DFT results

We ran PET-OMat-S (machine-learned potential) on orthorhombic Fe4Co2SiGe (#31) (2 + 2 superlattice) and found that its average volume per atom is 11.4 Å³/atom.